| crystal | system | method | remark | result |
|---|---|---|---|---|
| a free-standing (100) film of 6 cation layers cut from monoclinic (P21/c) HfO2 | at +1.5% biaxial strain, bare | r²SCAN+rVV10 | not checked against measurements; the k-mesh can miss a band edge | mean ionization potential (IP) of the top and bottom surfaces 7.56 eV; average electron affinity (EA) of the top and bottom surfaces 3.46 eV; computed Eg (counting any surface states) 4.10 eV |
| unsupported 6-cation-layer Hf₀.₅Zr₀.₅O₂ (001) slab cleaved from the centrosymmetric orthorhombic Pbcn phase | indexed on a 5.0 × 5.7 × 5.2 Å cell, Hf and Zr in alternate planes, with 1 H2O taken up on each face per 28 Å² cell | one-shot HSE06 on r²SCAN+rVV10 orbitals and geometries | this method missed its lab check; sensitive to the arrangement of H; the k-mesh can miss a band edge | depth of the bulk valence band maximum below the average of the two surface vacuum levels 7.38 eV |
| a free-standing (110) film of 12 cation layers cut from polar orthorhombic (Pca21) ZrO2 | polar axis c, bare | r²SCAN+rVV10 | the same calculation in HSE06 missed its lab check; the k-mesh can miss a band edge | depth of the bulk valence band maximum below the average of the two surface vacuum levels 6.11 eV |